* B8 AlAs, uniaxial strain ∥ [0001]: +2%: DFT (LDA) lowest ω_opt(Γ) (< 0 if imaginary) 150.6 cm⁻¹